Simulation summary

compound  symmetry  theory  plasma frequency of the conduction electrons [eV]
LaNb3O8  Amm2, no. 38  r2SCAN, from the optical spectrum  3.30